DFT results

CsTlI2 (space group P-3m1); PET-MAD-S 1.6 (machine-learned potential); elastic stiffness constant C44: 10.10 GPa; polycrystalline Poisson's ratio ν (Hill average): 0.323; longitudinal acoustic velocity (polycrystalline average): 1.961 km s⁻¹; shear sound speed (polycrystalline): 1.002 km s⁻¹; Debye temperature from elastic wave velocities: 90.58 K
Nb₂TiN₃ (space group Immm, no. 71), +2% uniaxial deformation along [001], cell otherwise fixed; DFT (PBE); density of electronic states g(E) within roughly 0.2 eV on either side of the Fermi level: 0.452 states/eV per atom; strain energy: 6.233 meV/atom; axial stress under uniaxial loading (tensile positive): 9.124 GPa